Calculated properties

Task: estimate the r2SCAN+rVV10 result for the reaction AsH2C(CH3)3(g) + CH3* → AsHC(CH3)3* + CH4(g) (exchange with a surface group; the molecule's H atom bonds to the surface group's C atom, and the rest of the molecule stays on the surface) at a surface In atom at the trench's edge on otherwise clean InAs(001)-β2(2×4) surface (neighbouring As site occupied by H, cell area 2.96 nm²).
Answer: TS distance between the H and C atoms that become bonded 1.46 Å, R(As-H) in the transition-state geometry, bond broken 1.84 Å, R(In-C) in the transition-state geometry, bond broken 2.38 Å and lower bound on ν‡ (imaginary mode, absolute value) 1196 cm^-1